First-principles data

Compound	Space group	System	Theory	Maximum atom-resolved spin moment [μB]
Rb3CrH6	Fm-3m	-	TASK	2.962
K2IrF6	P-3m1	-	r2SCAN+D3(BJ)-ATM	0.603
Mg2MnCl6	-	sheet	DFT-LDA	4.392
BaVF6	R-3m	-	r2SCAN+rVV10	0.836